Relaxed structures from a DFT study of Au on Si's site at the 90° Shockley partial in Si (Fd-3m)

They can include metastable forms and reference structures, such as a clean host or a free molecule. Learned potentials proposed many of the starting structures, and made any amorphous part.

The defect in the dipole's cell (AuSi575, charge -1), relaxed in r2SCAN:
576
Lattice="18.8433 -18.9121 -0.0004 21.0148 18.9121 -0.0003 0 0 15.3992" pbc="T T T"
Si 23.082 -12.994 0.044
Si 18.67 -12.201 0.041
Si 25.254 -12.161 0.034
Si 11.931 -9.842 0.035
Si 14.171 -9.044 0.001
Si 9.704 -5.785 0.05
Si 30.717 5.808 0.046
Si 26.252 9.059 0.004
Si 15.183 9.844 -0.002
Si 21.78 9.852 0.002
Si 28.492 9.862 0.037
Si 21.004 -16.153 0.108
Si 16.551 -15.347 0.099
Si 16.455 -12.987 0.052
Si 7.472 -6.652 0.056
Si 9.697 -3.37 0.07
Si 31.747 -2.888 0.147
Si 5.061 -2.748 0.116
Si 35.355 2.759 0.116
Si 8.647 2.891 0.128
Si 30.726 3.396 0.064
Si 4.337 3.566 0.105
Si 32.949 6.672 0.054
Si 15.134 12.182 0.069
Si 21.744 12.213 0.05
Si 17.313 13.005 0.063
Si 23.96 13 0.056
Si 17.194 15.357 0.142
Si 23.863 15.359 0.104
Si 19.382 16.16 0.128
Si 37.938 -0.391 0.203
Si 2.476 0.402 0.203
Si 4.734 -0.393 0.266
Si 35.684 0.403 0.271
Si 31.323 -0.604 0.532
Si 9.09 0.614 0.535
Si 29.045 -0.592 1.35
Si 11.362 0.625 1.422
Si 28.647 -2.855 1.621
Si 26.458 -3.581 1.744
Si 15.751 -0.397 1.686
Si 22.437 -0.388 1.744
Si 18.014 0.394 1.746
Si 24.704 0.397 1.685
Si 26.381 -5.921 1.835
Si 13.154 -3.473 1.822
Si 19.926 -3.539 1.821
Si 15.457 -2.742 1.814
Si 22.17 -2.739 1.809
Si 18.289 2.744 1.81
Si 24.983 2.745 1.812
Si 11.776 2.906 1.782
Si 20.526 3.55 1.82
Si 27.283 3.478 1.822
Si 13.991 3.593 1.799
Si 14.05 5.932 1.842
Si 15.298 -9.833 1.931
Si 21.948 -9.845 1.912
Si 28.514 -9.81 1.861
Si 17.531 -9.051 1.917
Si 24.143 -9.04 1.901
Si 30.683 -6.781 1.901
Si 17.568 -6.688 1.872
Si 24.177 -6.693 1.852
Si 13.088 -5.852 1.878
Si 19.803 -5.898 1.861
Si 20.63 5.91 1.865
Si 27.341 5.861 1.88
Si 16.254 6.707 1.865
Si 22.863 6.701 1.874
Si 9.683 6.789 1.854
Si 16.27 9.052 1.914
Si 22.894 9.065 1.92
Si 11.893 9.812 1.864
Si 18.467 9.858 1.923
Si 25.126 9.851 1.932
Si 17.69 -16.141 2.032
Si 19.887 -15.35 2.024
Si 13.093 -13.008 1.985
Si 19.784 -12.994 1.972
Si 15.319 -12.203 1.971
Si 21.982 -12.2 1.963
Si 10.814 -9.021 1.962
Si 10.828 -6.617 1.962
Si 32.861 -5.971 2.001
Si 6.313 -5.884 1.987
Si 6.241 -3.513 2.026
Si 8.464 -2.649 2.032
Si 31.956 2.672 2.025
Si 5.434 2.764 2.04
Si 34.177 3.533 2.024
Si 7.564 3.654 2.039
Si 7.504 5.984 1.965
Si 29.597 6.633 1.963
Si 29.609 9.038 1.962
Si 18.423 12.213 1.976
Si 25.1 12.221 1.974
Si 20.624 13.005 1.98
Si 20.518 15.361 2.033
Si 22.718 16.151 2.034
Si 32.725 -3.64 2.121
Si 34.895 -2.765 2.076
Si 1.402 -0.401 2.119
Si 39.009 0.411 2.121
Si 34.607 -0.406 2.215
Si 5.802 0.418 2.215
Si 8.084 -0.313 2.395
Si 32.338 0.34 2.383
Si 12.378 -0.306 3.416
Si 28.088 0.276 3.403
Au 29.609 -3.784 3.56
Si 25.788 -0.411 3.584
Si 14.673 0.404 3.585
Si 16.563 -3.538 3.744
Si 23.261 -3.532 3.734
Si 18.828 -2.751 3.738
Si 25.503 -2.759 3.697
Si 12.028 -2.647 3.739
Si 19.093 -0.399 3.675
Si 21.351 0.406 3.672
Si 28.409 2.63 3.736
Si 14.999 2.747 3.715
Si 21.615 2.759 3.74
Si 17.221 3.54 3.738
Si 23.877 3.546 3.742
Si 10.772 3.755 3.733
Si 25.199 -9.866 3.831
Si 18.644 -9.839 3.846
Si 27.387 -9.109 3.787
Si 20.859 -9.046 3.834
Si 27.385 -6.809 3.759
Si 14.202 -6.664 3.808
Si 20.899 -6.687 3.789
Si 29.558 -6.124 3.825
Si 16.459 -5.9 3.791
Si 23.117 -5.887 3.776
Si 17.321 5.898 3.784
Si 23.972 5.91 3.792
Si 10.777 6.059 3.771
Si 12.995 6.741 3.77
Si 19.536 6.701 3.794
Si 26.225 6.68 3.806
Si 12.989 9.061 3.793
Si 19.564 9.061 3.84
Si 15.184 9.842 3.842
Si 21.779 9.853 3.85
Si 16.551 -15.345 3.949
Si 16.456 -12.985 3.902
Si 23.068 -13.012 3.894
Si 18.672 -12.199 3.892
Si 25.237 -12.189 3.885
Si 11.931 -9.844 3.885
Si 14.171 -9.044 3.851
Si 7.472 -6.652 3.906
Si 9.704 -5.785 3.899
Si 9.696 -3.37 3.92
Si 30.732 3.382 3.922
Si 30.719 5.798 3.899
Si 32.95 6.67 3.905
Si 26.252 9.06 3.851
Si 28.492 9.862 3.886
Si 15.144 12.178 3.901
Si 21.743 12.214 3.897
Si 17.319 13.008 3.906
Si 23.96 13 3.904
Si 23.861 15.36 3.95
Si 20.997 -16.161 3.958
Si 5.06 -2.749 3.964
Si 35.354 2.765 3.963
Si 8.646 2.893 3.978
Si 4.329 3.553 3.955
Si 17.209 15.362 3.966
Si 19.392 16.164 3.961
Si 31.694 -2.769 4.092
Si 4.733 -0.394 4.116
Si 37.934 -0.389 4.052
Si 2.473 0.397 4.051
Si 35.677 0.408 4.116
Si 31.374 -0.502 4.407
Si 9.09 0.615 4.385
Si 29.119 -0.625 5.277
Si 11.361 0.625 5.271
Si 15.75 -0.396 5.534
Si 24.693 0.398 5.522
Si 26.611 -3.608 5.586
Si 28.89 -2.947 5.64
Si 22.167 -2.738 5.643
Si 22.43 -0.387 5.59
Si 18.013 0.395 5.593
Si 11.776 2.907 5.632
Si 13.991 3.593 5.648
Si 28.517 -9.809 5.711
Si 30.713 -6.821 5.714
Si 17.569 -6.687 5.72
Si 24.18 -6.693 5.708
Si 13.087 -5.852 5.728
Si 19.803 -5.897 5.707
Si 26.392 -5.94 5.677
Si 13.153 -3.472 5.671
Si 19.924 -3.539 5.664
Si 15.457 -2.742 5.662
Si 18.288 2.745 5.659
Si 24.981 2.746 5.658
Si 27.281 3.481 5.66
Si 20.525 3.551 5.668
Si 14.051 5.931 5.69
Si 20.629 5.911 5.713
Si 27.339 5.863 5.724
Si 16.255 6.706 5.714
Si 22.863 6.702 5.722
Si 9.684 6.789 5.71
Si 11.906 9.785 5.733
Si 13.098 -13.001 5.836
Si 19.785 -12.993 5.824
Si 15.323 -12.199 5.821
Si 21.983 -12.2 5.813
Si 15.3 -9.83 5.78
Si 21.952 -9.844 5.765
Si 10.814 -9.021 5.811
Si 17.532 -9.049 5.766
Si 24.148 -9.041 5.751
Si 10.827 -6.617 5.812
Si 32.878 -5.963 5.82
Si 6.313 -5.884 5.836
Si 7.505 5.983 5.816
Si 29.596 6.634 5.811
Si 29.608 9.038 5.811
Si 16.271 9.052 5.759
Si 22.893 9.066 5.769
Si 18.468 9.857 5.77
Si 25.125 9.851 5.78
Si 18.427 12.213 5.82
Si 25.1 12.222 5.822
Si 20.626 13.005 5.827
Si 17.69 -16.14 5.883
Si 19.888 -15.35 5.875
Si 32.841 -3.622 5.914
Si 6.24 -3.513 5.875
Si 34.977 -2.749 5.912
Si 8.463 -2.649 5.881
Si 31.97 2.695 5.899
Si 5.434 2.764 5.89
Si 34.189 3.543 5.88
Si 7.565 3.653 5.891
Si 20.518 15.361 5.876
Si 22.718 16.152 5.882
Si 1.402 -0.401 5.971
Si 39.009 0.411 5.97
Si 34.623 -0.398 6.075
Si 5.802 0.418 6.065
Si 8.084 -0.313 6.244
Si 32.364 0.378 6.28
Si 28.041 0.323 7.243
Si 12.377 -0.306 7.265
Si 25.764 -0.403 7.425
Si 14.672 0.404 7.434
Si 25.513 -2.76 7.497
Si 19.091 -0.398 7.524
Si 21.348 0.408 7.52
Si 27.426 -9.056 7.639
Si 20.894 -6.687 7.638
Si 27.433 -6.736 7.617
Si 29.656 -6.074 7.639
Si 16.458 -5.9 7.639
Si 23.111 -5.887 7.623
Si 29.708 -3.767 7.634
Si 16.563 -3.538 7.591
Si 23.263 -3.532 7.554
Si 18.828 -2.75 7.582
Si 12.026 -2.646 7.588
Si 14.999 2.747 7.564
Si 28.395 2.662 7.584
Si 21.613 2.76 7.588
Si 17.221 3.541 7.587
Si 23.875 3.548 7.588
Si 10.773 3.751 7.585
Si 17.321 5.898 7.633
Si 23.97 5.912 7.641
Si 10.779 6.054 7.622
Si 13.002 6.722 7.629
Si 19.536 6.702 7.643
Si 23.082 -12.994 7.744
Si 18.672 -12.199 7.742
Si 25.255 -12.162 7.735
Si 11.93 -9.843 7.736
Si 18.643 -9.838 7.696
Si 25.229 -9.828 7.682
Si 14.171 -9.044 7.701
Si 20.858 -9.046 7.683
Si 14.202 -6.664 7.657
Si 9.703 -5.785 7.749
Si 26.224 6.68 7.653
Si 13.004 9.037 7.652
Si 19.564 9.061 7.688
Si 26.251 9.062 7.7
Si 15.19 9.842 7.69
Si 21.779 9.854 7.698
Si 28.491 9.862 7.735
Si 15.149 12.181 7.733
Si 21.744 12.214 7.745
Si 21.004 -16.153 7.807
Si 16.555 -15.344 7.801
Si 16.457 -12.984 7.753
Si 7.471 -6.652 7.755
Si 9.694 -3.37 7.769
Si 5.06 -2.748 7.813
Si 35.36 2.764 7.817
Si 8.647 2.891 7.829
Si 30.724 3.398 7.777
Si 4.338 3.566 7.804
Si 30.714 5.809 7.753
Si 32.949 6.671 7.755
Si 17.327 13.005 7.752
Si 23.96 13.002 7.752
Si 17.242 15.359 7.818
Si 23.862 15.36 7.799
Si 19.417 16.163 7.817
Si 31.817 -2.878 7.881
Si 37.946 -0.391 7.906
Si 2.477 0.402 7.901
Si 4.734 -0.393 7.966
Si 35.693 0.408 7.974
Si 31.338 -0.599 8.237
Si 9.09 0.613 8.235
Si 29.061 -0.602 9.099
Si 11.362 0.623 9.122
Si 15.749 -0.397 9.383
Si 22.423 -0.386 9.439
Si 18.012 0.396 9.443
Si 24.684 0.399 9.373
Si 26.379 -5.926 9.533
Si 26.451 -3.587 9.473
Si 13.152 -3.472 9.519
Si 19.926 -3.539 9.504
Si 28.66 -2.885 9.472
Si 15.455 -2.742 9.509
Si 22.172 -2.738 9.477
Si 18.287 2.746 9.508
Si 24.977 2.748 9.506
Si 11.777 2.904 9.483
Si 27.274 3.494 9.514
Si 13.994 3.586 9.503
Si 20.524 3.552 9.517
Si 14.056 5.922 9.547
Si 15.296 -9.834 9.63
Si 21.95 -9.843 9.614
Si 28.523 -9.803 9.563
Si 17.529 -9.052 9.615
Si 24.147 -9.037 9.601
Si 30.742 -6.801 9.576
Si 17.565 -6.688 9.57
Si 24.172 -6.693 9.556
Si 13.087 -5.852 9.577
Si 19.8 -5.898 9.556
Si 20.628 5.912 9.562
Si 27.335 5.874 9.575
Si 16.257 6.705 9.564
Si 22.861 6.704 9.57
Si 9.687 6.793 9.559
Si 16.275 9.052 9.609
Si 22.892 9.068 9.618
Si 11.909 9.796 9.571
Si 18.472 9.856 9.622
Si 25.123 9.855 9.628
Si 17.695 -16.14 9.734
Si 19.891 -15.348 9.725
Si 13.091 -13.011 9.686
Si 19.787 -12.992 9.673
Si 15.318 -12.205 9.671
Si 21.985 -12.198 9.663
Si 10.813 -9.02 9.661
Si 10.827 -6.616 9.662
Si 32.916 -5.98 9.68
Si 6.312 -5.884 9.686
Si 6.238 -3.513 9.726
Si 8.462 -2.65 9.732
Si 31.958 2.666 9.735
Si 5.437 2.767 9.74
Si 34.18 3.529 9.727
Si 7.566 3.657 9.741
Si 7.508 5.988 9.666
Si 29.593 6.64 9.664
Si 29.607 9.043 9.663
Si 18.43 12.211 9.67
Si 25.097 12.224 9.672
Si 20.629 13.004 9.679
Si 20.531 15.36 9.733
Si 22.728 16.152 9.736
Si 32.883 -3.647 9.785
Si 35.004 -2.753 9.761
Si 1.409 -0.399 9.822
Si 39.017 0.412 9.823
Si 34.619 -0.406 9.919
Si 5.802 0.42 9.915
Si 8.083 -0.313 10.095
Si 32.337 0.328 10.101
Si 12.379 -0.308 11.116
Si 28.052 0.328 11.095
Si 25.759 -0.393 11.275
Si 14.675 0.399 11.287
Si 29.662 -3.744 11.393
Si 16.562 -3.538 11.437
Si 23.209 -3.528 11.42
Si 18.826 -2.75 11.425
Si 25.43 -2.739 11.387
Si 12.029 -2.648 11.439
Si 19.088 -0.398 11.373
Si 21.343 0.408 11.37
Si 15.003 2.741 11.418
Si 28.396 2.669 11.43
Si 21.611 2.761 11.437
Si 17.222 3.54 11.439
Si 23.872 3.55 11.437
Si 10.774 3.753 11.434
Si 18.641 -9.84 11.545
Si 25.228 -9.825 11.532
Si 27.425 -9.051 11.488
Si 20.856 -9.047 11.533
Si 14.201 -6.664 11.506
Si 20.89 -6.688 11.487
Si 27.428 -6.729 11.466
Si 29.647 -6.051 11.48
Si 16.457 -5.9 11.489
Si 23.104 -5.886 11.474
Si 17.322 5.899 11.485
Si 23.968 5.914 11.489
Si 10.78 6.058 11.472
Si 13 6.733 11.474
Si 19.537 6.701 11.495
Si 26.218 6.693 11.5
Si 13.002 9.052 11.499
Si 19.564 9.061 11.543
Si 26.248 9.07 11.548
Si 15.196 9.835 11.543
Si 16.554 -15.347 11.65
Si 16.456 -12.986 11.602
Si 23.083 -12.992 11.594
Si 18.671 -12.2 11.591
Si 25.256 -12.159 11.584
Si 11.93 -9.844 11.585
Si 14.17 -9.044 11.55
Si 7.471 -6.649 11.606
Si 9.704 -5.784 11.599
Si 9.696 -3.37 11.619
Si 30.727 3.388 11.62
Si 30.716 5.804 11.599
Si 32.948 6.67 11.605
Si 21.779 9.853 11.552
Si 28.49 9.866 11.585
Si 15.163 12.169 11.601
Si 21.741 12.213 11.6
Si 17.335 13.003 11.607
Si 23.959 13 11.606
Si 21.006 -16.152 11.658
Si 31.781 -2.883 11.703
Si 5.059 -2.749 11.667
Si 35.357 2.761 11.665
Si 8.647 2.893 11.678
Si 4.339 3.567 11.655
Si 17.248 15.357 11.676
Si 23.861 15.359 11.656
Si 19.421 16.163 11.67
Si 4.736 -0.393 11.817
Si 37.943 -0.391 11.753
Si 2.48 0.403 11.753
Si 35.686 0.405 11.82
Si 31.335 -0.601 12.088
Si 9.09 0.615 12.084
Si 29.06 -0.601 12.949
Si 11.362 0.623 12.97
Si 15.753 -0.398 13.237
Si 24.683 0.409 13.226
Si 26.433 -3.583 13.321
Si 28.643 -2.889 13.253
Si 22.134 -2.733 13.339
Si 22.42 -0.384 13.288
Si 18.015 0.394 13.296
Si 11.778 2.904 13.331
Si 13.993 3.589 13.349
Si 28.52 -9.801 13.412
Si 30.728 -6.787 13.426
Si 17.564 -6.69 13.419
Si 24.168 -6.693 13.405
Si 13.088 -5.852 13.428
Si 19.796 -5.899 13.407
Si 26.373 -5.923 13.383
Si 13.157 -3.472 13.371
Si 19.902 -3.539 13.358
Si 15.463 -2.743 13.362
Si 18.29 2.744 13.36
Si 24.975 2.756 13.356
Si 20.526 3.549 13.37
Si 27.268 3.513 13.354
Si 14.054 5.926 13.393
Si 20.63 5.909 13.415
Si 27.332 5.885 13.417
Si 16.256 6.706 13.417
Si 22.863 6.7 13.423
Si 9.686 6.795 13.407
Si 11.903 9.808 13.417
Si 13.091 -13.013 13.535
Si 19.786 -12.993 13.522
Si 15.317 -12.206 13.52
Si 21.983 -12.198 13.512
Si 15.295 -9.835 13.479
Si 21.948 -9.844 13.463
Si 17.527 -9.053 13.465
Si 10.814 -9.019 13.511
Si 24.144 -9.037 13.451
Si 10.828 -6.615 13.511
Si 32.906 -5.979 13.531
Si 6.312 -5.884 13.537
Si 7.508 5.989 13.516
Si 29.594 6.64 13.509
Si 29.608 9.043 13.51
Si 16.272 9.052 13.469
Si 22.893 9.065 13.47
Si 18.469 9.857 13.475
Si 25.125 9.85 13.483
Si 18.424 12.212 13.531
Si 25.099 12.221 13.524
Si 20.624 13.004 13.534
Si 17.692 -16.141 13.583
Si 19.889 -15.349 13.574
Si 32.851 -3.647 13.622
Si 6.241 -3.513 13.577
Si 34.979 -2.757 13.604
Si 8.464 -2.649 13.582
Si 31.958 2.662 13.582
Si 5.437 2.767 13.59
Si 34.178 3.527 13.576
Si 7.567 3.658 13.59
Si 20.516 15.36 13.595
Si 22.717 16.152 13.591
Si 1.406 -0.399 13.67
Si 39.013 0.41 13.672
Si 34.617 -0.408 13.768
Si 5.804 0.42 13.765
Si 8.084 -0.313 13.944
Si 32.338 0.323 13.952
Si 28.048 0.37 14.925
Si 12.378 -0.306 14.966
Si 25.767 -0.391 15.12
Si 14.673 0.402 15.136
Si 29.629 -3.733 15.173
Si 25.416 -2.739 15.236
Si 19.095 -0.399 15.227
Si 21.352 0.406 15.227
Si 27.422 -9.051 15.338
Si 20.889 -6.689 15.337
Si 27.425 -6.73 15.314
Si 29.637 -6.036 15.335
Si 16.459 -5.9 15.342
Si 23.102 -5.885 15.324
Si 16.565 -3.538 15.296
Si 23.2 -3.527 15.263
Si 18.83 -2.751 15.291
Si 12.03 -2.647 15.288
Si 15 2.746 15.266
Si 28.392 2.695 15.262
Si 21.615 2.758 15.291
Si 17.222 3.539 15.289
Si 23.877 3.546 15.294
Si 10.774 3.751 15.281
Si 17.322 5.897 15.335
Si 23.971 5.91 15.343
Si 10.779 6.055 15.319
Si 12.997 6.734 15.319
Si 19.536 6.701 15.345
Si 12.992 9.053 15.346
Si 18.639 -9.84 15.395
Si 25.226 -9.827 15.381
Si 20.853 -9.048 15.382
Si 14.203 -6.664 15.357
Si 26.226 6.678 15.358
Si 19.564 9.06 15.393
